hexagonal Ni4TbB (P6/mmm)
functional: r2SCAN
real part of the dielectric constant at a wavelength of 633 nm: -6.2
ε_2 at 633 nm: 27

Sr5CaBi4 (C2/m)
functional: r2SCAN+rVV10
real part of the dielectric constant at a wavelength of 633 nm: 13
ε_2 at 633 nm: 7.7

tetragonal In2AgIr2Mg5 (P4/mbm)
functional: r2SCAN
real part of the dielectric constant at a wavelength of 633 nm: -8.9
ε_2 at 633 nm: 19

monoclinic Zr3HfSi4 (Pm)
functional: r2SCAN
real part of the dielectric constant at a wavelength of 633 nm: 0.83
ε_2 at 633 nm: 19

tetragonal InTi2ScC (P4/mmm)
functional: r2SCAN
real part of the dielectric constant at a wavelength of 633 nm: 14
ε_2 at 633 nm: 18

orthorhombic AuYBaSi3 (Fmmm)
functional: r2SCAN
real part of the dielectric constant at a wavelength of 633 nm: 9.9
ε_2 at 633 nm: 20

Sc2InTe4 (Cmcm)
functional: r2SCAN+rVV10
real part of the dielectric constant at a wavelength of 633 nm: 14
ε_2 at 633 nm: 12

tetragonal Pd4LaSb2 (P42/mnm)
functional: r2SCAN
real part of the dielectric constant at a wavelength of 633 nm: -2.3
ε_2 at 633 nm: 15

monoclinic Ta2Ti3C4 (C2/m)
functional: r2SCAN
real part of the dielectric constant at a wavelength of 633 nm: 6.4
ε_2 at 633 nm: 21

SrAlSi (P63/mmc)
functional: r2SCAN
real part of the dielectric constant at a wavelength of 633 nm: 8.8
ε_2 at 633 nm: 5.0

La2Au4GaAl3 (P-4m2)
functional: r2SCAN
real part of the dielectric constant at a wavelength of 633 nm: -4.6
ε_2 at 633 nm: 16

tetragonal Pt4NiSc5 (P4/mmm)
functional: r2SCAN
real part of the dielectric constant at a wavelength of 633 nm: -6.1
ε_2 at 633 nm: 7.3

hexagonal Zr5Sb3S (P63/mcm)
functional: r2SCAN
real part of the dielectric constant at a wavelength of 633 nm: -4.9
ε_2 at 633 nm: 18

Sc3Rh2Cu (P4/mmm)
functional: r2SCAN
real part of the dielectric constant at a wavelength of 633 nm: -5.7
ε_2 at 633 nm: 9.4

tetragonal CuRhCa2N (P4/mmm)
functional: r2SCAN
real part of the dielectric constant at a wavelength of 633 nm: -3.6
ε_2 at 633 nm: 14

CuAmSe2 (P3m1)
functional: r2SCAN
real part of the dielectric constant at a wavelength of 633 nm: 4.3
ε_2 at 633 nm: 3.8